Crystal; Symmetry; Functional; Direct absorption edge (α = 1 μm⁻¹) [eV]; Computed E_onset − Eg [eV]; Direct absorption edge (α = 10 μm⁻¹) [eV]; Direct absorption coefficient at 589 nm [per μm]; Ideal solar conversion efficiency of a 0.5 micron thick PV cell without phonon-assisted absorption [%]
Cs₂NpF₆; #164; r2SCAN shifted to the HSE06 gap; 7.55; 3.38; 7.96; 0.00; 0.0
LiMgCl₃; #12; r2SCAN shifted to the HSE06 gap; 7.08; 0.07; 7.84; 0.00; 0.0
TlPaWO₆; #74; r2SCAN shifted to the HSE06 gap; 4.10; 0.67; 4.23; 0.00; 0.3
C4H4O2N2; P21/c; r2SCAN+rVV10 shifted to the HSE06 gap; 2.87; 0.04; 2.88; 0.00; 6.1
KMnF3; I4/mcm; r2SCAN+U shifted to the HSE06 gap; 6.31; 1.10; 6.86; 0.00; 0.0
CdGa₂SeS₃; #1; r2SCAN shifted to the HSE06 gap; 3.07; 0.08; 3.95; 0.00; 3.9
Rb₃Mo₂Cl₉; #194; r2SCAN+U+rVV10 shifted to the HSE06 gap; 3.90; 0.39; 4.38; 0.00; 0.1
zinc tantalate; #44; r2SCAN shifted to the HSE06 gap; 4.82; 0.36; 5.07; 0.00; 0.0